First-principles data

We ran a mean-field microkinetic model on r2SCAN+rVV10//rev-vdW-DF2 (worse than guessing on published processes) on MoSi2 thermal ALD with alternating Mo(CO)6 and SiH3N(CH3)2 pulses, Mo(CO)6 first, on Si-terminated tetragonal MoSi2(112) (doses: 10 Pa for 2 s then 100 Pa for 10 s, with 5 s purges) (remark: this model missed its lab check; the model has no sink for the precursor's carbon, so any that stays limits growth; saturation is unsure, as dense layers rebuild the surface; no growth of MoSi2, with solid SiC favoured; that may be false, as this functional puts deposition too far uphill) and found that its net Mo growth per cycle (100 °C) is 0.00 atoms/nm² and its net Si growth per cycle (100 °C) is 0.00 atoms/nm².

When Mo growth on Mo(321) by thermal ALD with alternating Mo(N(CH3)2)4 and O3 pulses (doses: 10 Pa for 2 s then 100 Pa for 10 s, with 5 s purges) is calculated with a mean-field microkinetic model on RPBE//rev-vdW-DF2 (worse than guessing on published processes) (remark: this model missed its lab check; every site acts as a step edge in the model; the model has no sink for the precursor's carbon, so any that stays limits growth; saturation is unsure, as dense layers rebuild the surface; no growth of Mo, with solid Mo4O11 favoured; that may be false, as this functional puts deposition too far uphill), the net Mo growth per cycle (100 °C) is 0.00 atoms/nm², the net Mo growth per cycle (200 °C) is 0.00 atoms/nm², the net Mo growth per cycle (300 °C) is 0.00 atoms/nm² and the net Mo growth per cycle (400 °C) is 0.00 atoms/nm².

When thermal ALD of Mo3Si on Si-terminated Mo3Si(110) from MoI4, then SiH2I2 (doses: 10 Pa for 2 s then 100 Pa for 10 s, with 5 s purges) is calculated with a mean-field microkinetic model on optB88-vdW//rev-vdW-DF2 (worse than guessing on published processes) (remark: this model missed its lab check; growth from the precursor alone may be false; some by-products' volatility is assumed; unlimited, CVD-like growth from an endless supply of gas, off the film's composition, with solid MoI2 favoured; the amount may depend on the film's assumed reach), the net Mo growth per cycle (300 °C) is 150 atoms/nm² and the net Si growth per cycle (300 °C) is 300 atoms/nm².